First-principles data

| Formula | Symmetry | Functional | Result |
|---|---|---|---|
| C12H16Br2 | P21/c | r2SCAN+SOC | spin-splitting energy ΔE (VB) 0.00 meV; linear-in-k valence-band spin-splitting parameter 0.00 eV Å; spin-orbit-induced spin splitting in the conduction band 0.00 meV; conduction band spin splitting parameter αc 0.00 eV Å |
| Ba2FeO4 | No. 139 | r2SCAN+U | bulk modulus B0 102 GPa |
| Rh4Sn6Zr | No. 121 | r²SCAN | n(Sn 5p) per atom summed over filled states 2.5; band center ε_5p − EF of occupied Sn states -3.66 eV |
| Ba2YPt4Sn3 | P-4m2 | r²SCAN | average Bader volume of Ba 26.0 Å^3; average Bader volume of Y 16.5 Å^3; average Bader volume of Pt 28.5 Å^3; average Bader volume of Sn 22.4 Å^3 |
| CdSiTe4Tl2 | No. 121 | r2SCAN+rVV10 | ΔEf -0.35 eV per atom |
| BaGeLi2S3Te | No. 8 | r2SCAN+rVV10 | Vzz(Li) 0.145 ×10²¹ V/m²; lithium electric field gradient (EFG) asymmetry parameter 0.21; magnitude of e²qQ/h at the Li site 0.140 MHz; highest nuclear quadrupole resonance frequency of lithium 0.070 MHz; Vzz(Ba) -2.28 ×10²¹ V/m²; barium electric field gradient (EFG) asymmetry parameter 0.92 |
| Ba2PuS6Th | No. 14 | r2SCAN+rVV10 | Pu atomic magnetic moment μ(Pu) 3.96 μB |
| O4Sr2Tc | No. 139 | HSE | computed Eg^dir 3.26 eV |